Simulation summary

scheelite-type BaWO4 [No. 88] | PET-OMat-S (machine-learned potential) | VRH shear modulus G: 22.76 GPa | Young's modulus E in the Hill approximation: 59.86 GPa | elastic tensor component C11: 86.78 GPa | elastic tensor component C12: 48.74 GPa | elastic tensor component C13: 36.67 GPa | elastic tensor component C33: 73.19 GPa
monoclinic MgBe2S3 [No. 9], Te atom occupying a S lattice site (Te(S)) (next to 2 Be), 1 in every 18 substituted | r²SCAN | lattice constant a: 6.330 Å | length of lattice vector b: 11.08 Å | lattice constant c: 6.234 Å | mean distance between the dopant and its 2 nearest neighbours: 2.365 Å | relative variation of the volume per atom: 2.431 %
In3Te [Pnma], (001) surface, 9.7 Å film | r²SCAN | calculated band gap: 0.00 eV
monoclinic ordered SnSe1.5Te0.5 [No. 6], two-dimensional crystal, number of layers: 1 | mBEEF (remark: doubtful) | VBM depth below vacuum: 5.93 eV